Q: What does r²SCAN give for a neutral Hf vacancy (site 2 of 2) in Hf4Zr3N7 in C2/m (42-atom cell, from the pure elements) (remark: doubtful)?
A: The formation energy is 2.48 eV.

Q: What does r²SCAN give for a neutral Ga vacancy defect in ZrPtGa in P6₃/mmc, No. 194 (36-atom cell, chemical potentials of the pure elements) (remark: doubtful)?
A: The formation energy is 2.42 eV.